compound, space group, functional, bulk modulus B [GPa]
tetragonal RuCoInAl, No. 99, MACE-MPA-0 (machine-learned potential), 143